First-principles data

| Crystal | Space group | System | Method | Remark | Result |
|---|---|---|---|---|---|
| Ba4YSbO8 | Cmmm | - | SevenNet-0 (machine-learned potential) | - | volume 17.7 Å3/atom |
| V2Cr2Al5 | Immm | biaxially strained by +2% in the (001) plane, cell otherwise fixed | PBEsol | - | N(E) within ~0.2 eV of EF 0.766 states/eV per atom; near-EF spin polarization -4.79 %; maximum local spin moment 1.322 μB; strain energy 10.03 meV atom⁻¹; direction-averaged in-plane stress σip (positive for tension) 5.607 GPa |
| NiAs-type AlP | P63/mmc | -2.25% biaxial strain in the (11-20) plane | LDA | - | N(E) within ~0.2 eV of EF 0.141 states/eV per atom |
| Fr2CuCl5 | P4/mmm | - | PBEsol | - | net magnetization 0.09 μB per atom |
| Na3TaF8 | C2/c | - | GW (G0W0 from PBE) | - | calculated Eg 9.21 eV |
| Ca3SnF2 | Cmcm | 1 GPa | PBEsol | - | lowest photon energy hν with α ≥ 10 μm⁻¹ 1.400 eV; reflectance R at λ = 589 nm 42.88 %; refractive index at 589 nm 2.718; extinction coefficient k at 589 nm 2.282; refractive index at 193 nm 0.831; extinction coefficient k at 193 nm 1.302 |
| Pt3Ni5Ge3Si5 | Cm | 6 GPa | r²SCAN | - | volume 13.2 Å3/atom |
| TaPtCoZn | F-43m | - | r²SCAN | not the ground state; without LO-TO splitting | highest optical phonon frequency at Γ 192 cm⁻¹ |
| Pb4SSe3 | R-3m | - | r²SCAN | - | single-crystal elastic constant C33 77.93 GPa; single-crystal elastic constant C44 45.11 GPa; Hill-averaged Poisson ratio 0.262; speed of sound (longitudinal, polycrystalline) 3.431 km s⁻¹; polycrystalline transverse sound velocity 1.948 km s⁻¹; Debye temperature from elastic constants 210.5 K |
| C18H4F4N4S4 | P-1 | 3 GPa | revM06 | - | calculated direct gap Eg,dir 3.589 eV |
| NbPSe | P4/nmm | - | LDA | - | N(E) within ~0.2 eV of EF 0.545 states/eV per atom |
| C14H8Se2 | P2_1/c | - | rVV10 | - | shear modulus (VRH average) 5.31 GPa; modulus of elasticity (Hill average) 14.01 GPa; Hill-averaged Poisson ratio 0.319 |